fluorite-type PtIn2 by GGA-PBEsol (remark: not checked against measurements) => ρ₀ × λ, isotropic constant electron mean free path 9.42 ×10⁻¹⁶ Ω m²
Y2Ir3Si5 [Ibam, No. 72], r2SCAN structure, axes c < a < b by r²SCAN with spin–orbit coupling => resistivity–mean free path product for transport along a, constant-λ approximation 37.2 ×10⁻¹⁶ Ω m², b-axis ρ₀λ figure of merit in the constant-mean-free-path approximation 38.4 ×10⁻¹⁶ Ω m², ρ₀λ product along c (constant mean free path approximation) 34.0 ×10⁻¹⁶ Ω m², ρλ product (constant mean free path, from the direction-averaged conductivity) 36.5 ×10⁻¹⁶ Ω m²
BaCd [Pm-3m], r2SCAN structure by HSE06 hybrid DFT => ρ₀ × λ, isotropic constant electron mean free path 16.3 ×10⁻¹⁶ Ω m²
PdCd [P4/mmm] by GGA-PBEsol (remark: not checked against measurements) => resistivity–mean free path product for transport along a, constant-λ approximation 14.8 ×10⁻¹⁶ Ω m², ρ₀λ product along c (constant mean free path approximation) 8.22 ×10⁻¹⁶ Ω m², direction-averaged ρ₀λ product (constant mean free path approximation) 11.7 ×10⁻¹⁶ Ω m²
L10 PtZn by HSE06 hybrid DFT (remark: not checked against measurements) => resistivity–mean free path product for transport along a, constant-λ approximation 13.4 ×10⁻¹⁶ Ω m², ρ₀λ product along c (constant mean free path approximation) 7.83 ×10⁻¹⁶ Ω m², direction-averaged ρ₀λ product (constant mean free path approximation) 10.8 ×10⁻¹⁶ Ω m²
LiRuIn2 [Fm-3m], r2SCAN structure by r²SCAN with spin–orbit coupling => ρ₀ × λ, isotropic constant electron mean free path 10.0 ×10⁻¹⁶ Ω m²
Ag2ScAl [Fm-3m, No. 225] by RPBE (remark: not checked against measurements) => ρ₀ × λ, isotropic constant electron mean free path 14.3 ×10⁻¹⁶ Ω m²
hexagonal YPdAl, r2SCAN structure by r2SCAN meta-GGA => resistivity–mean free path product for transport along a, constant-λ approximation 19.0 ×10⁻¹⁶ Ω m², ρ₀λ product along c (constant mean free path approximation) 8.10 ×10⁻¹⁶ Ω m², ρλ product (constant mean free path, from the direction-averaged conductivity) 13.1 ×10⁻¹⁶ Ω m²
Ti2PbC MAX phase, r2SCAN structure by HSE06 hybrid DFT => resistivity–mean free path product for transport along a, constant-λ approximation 9.52 ×10⁻¹⁶ Ω m², ρ₀λ product along c (constant mean free path approximation) 36.2 ×10⁻¹⁶ Ω m², ρλ product (constant mean free path, from the direction-averaged conductivity) 12.6 ×10⁻¹⁶ Ω m²
BaAlGe [P-6m2, No. 187], r2SCAN structure by LAK (remark: the lattice has imaginary phonons at 295 K in one or more functionals) => resistivity–mean free path product for transport along a, constant-λ approximation 19.0 ×10⁻¹⁶ Ω m², ρ₀λ product along c (constant mean free path approximation) 42.2 ×10⁻¹⁶ Ω m², ρλ product (constant mean free path, from the direction-averaged conductivity) 23.2 ×10⁻¹⁶ Ω m²
BaOs2P2 [I4/mmm, No. 139], r2SCAN structure by HSE06 hybrid DFT => resistivity–mean free path product for transport along a, constant-λ approximation 22.0 ×10⁻¹⁶ Ω m², ρ₀λ product along c (constant mean free path approximation) 41.6 ×10⁻¹⁶ Ω m², ρλ product (constant mean free path, from the direction-averaged conductivity) 26.1 ×10⁻¹⁶ Ω m²
L21 Ni2TaGa, r2SCAN structure by r²SCAN with spin–orbit coupling (remark: the lattice has imaginary phonons at 295 K in one or more functionals) => ρ₀ × λ, isotropic constant electron mean free path 12.2 ×10⁻¹⁶ Ω m²
Nb4CoP [P4/mcc, No. 124], r2SCAN structure by r²SCAN with spin–orbit coupling => resistivity–mean free path product for transport along a, constant-λ approximation 23.2 ×10⁻¹⁶ Ω m², ρ₀λ product along c (constant mean free path approximation) 19.3 ×10⁻¹⁶ Ω m², ρλ product (constant mean free path, from the direction-averaged conductivity) 21.7 ×10⁻¹⁶ Ω m²
C15 Al2Ca, r2SCAN structure by r2SCAN meta-GGA => ρ₀ × λ, isotropic constant electron mean free path 11.7 ×10⁻¹⁶ Ω m²
Y2CdGe2 [P4/mbm, No. 127], r2SCAN structure by GGA-PBEsol => resistivity–mean free path product for transport along a, constant-λ approximation 35.2 ×10⁻¹⁶ Ω m², ρ₀λ product along c (constant mean free path approximation) 21.3 ×10⁻¹⁶ Ω m², ρλ product (constant mean free path, from the direction-averaged conductivity) 28.9 ×10⁻¹⁶ Ω m²
IrIn3 [Pnma], r2SCAN structure, axes c < a < b by HSE06 hybrid DFT => resistivity–mean free path product for transport along a, constant-λ approximation 22.6 ×10⁻¹⁶ Ω m², b-axis ρ₀λ figure of merit in the constant-mean-free-path approximation 21.2 ×10⁻¹⁶ Ω m², ρ₀λ product along c (constant mean free path approximation) 23.0 ×10⁻¹⁶ Ω m², ρλ product (constant mean free path, from the direction-averaged conductivity) 22.2 ×10⁻¹⁶ Ω m²
NiAs-type rhodium monotelluride by LAK (remark: not checked against measurements) => resistivity–mean free path product for transport along a, constant-λ approximation 12.9 ×10⁻¹⁶ Ω m², ρ₀λ product along c (constant mean free path approximation) 7.77 ×10⁻¹⁶ Ω m², direction-averaged ρ₀λ product (constant mean free path approximation) 10.6 ×10⁻¹⁶ Ω m²
Nb2OsB2 [P4/mnc, No. 128], r2SCAN structure by LAK => resistivity–mean free path product for transport along a, constant-λ approximation 19.3 ×10⁻¹⁶ Ω m², ρ₀λ product along c (constant mean free path approximation) 16.5 ×10⁻¹⁶ Ω m², ρλ product (constant mean free path, from the direction-averaged conductivity) 18.3 ×10⁻¹⁶ Ω m²
Ti3Rh2In3 [P-62m, No. 189], r2SCAN structure by r2SCAN meta-GGA => resistivity–mean free path product for transport along a, constant-λ approximation 44.4 ×10⁻¹⁶ Ω m², ρ₀λ product along c (constant mean free path approximation) 15.8 ×10⁻¹⁶ Ω m², ρλ product (constant mean free path, from the direction-averaged conductivity) 27.7 ×10⁻¹⁶ Ω m²
thallium monotelluride (TlTe) [I4/mcm, No. 140], r2SCAN structure by r2SCAN meta-GGA (remark: without dispersion, so weakly bound layers or chains may lie too far apart) => resistivity–mean free path product for transport along a, constant-λ approximation 128 ×10⁻¹⁶ Ω m², ρ₀λ product along c (constant mean free path approximation) 25.6 ×10⁻¹⁶ Ω m², ρλ product (constant mean free path, from the direction-averaged conductivity) 54.9 ×10⁻¹⁶ Ω m²
LiPt [P-6m2, No. 187] by r2SCAN meta-GGA (remark: not checked against measurements) => resistivity–mean free path product for transport along a, constant-λ approximation 7.18 ×10⁻¹⁶ Ω m², ρ₀λ product along c (constant mean free path approximation) 33.4 ×10⁻¹⁶ Ω m², direction-averaged ρ₀λ product (constant mean free path approximation) 9.72 ×10⁻¹⁶ Ω m²
Heusler LuNi2Sn [Fm-3m, No. 225], r2SCAN structure by HSE06 hybrid DFT => ρ₀ × λ, isotropic constant electron mean free path 13.2 ×10⁻¹⁶ Ω m²
Ta6Ga5 [P6_3/mmc, No. 194], r2SCAN structure by LAK => resistivity–mean free path product for transport along a, constant-λ approximation 23.3 ×10⁻¹⁶ Ω m², ρ₀λ product along c (constant mean free path approximation) 18.3 ×10⁻¹⁶ Ω m², ρλ product (constant mean free path, from the direction-averaged conductivity) 21.4 ×10⁻¹⁶ Ω m²
orthorhombic ScRuSi by HSE06 hybrid DFT (remark: not checked against measurements) => resistivity–mean free path product for transport along a, constant-λ approximation 25.5 ×10⁻¹⁶ Ω m², b-axis ρ₀λ figure of merit in the constant-mean-free-path approximation 10.1 ×10⁻¹⁶ Ω m², ρ₀λ product along c (constant mean free path approximation) 13.1 ×10⁻¹⁶ Ω m², direction-averaged ρ₀λ product (constant mean free path approximation) 14.0 ×10⁻¹⁶ Ω m²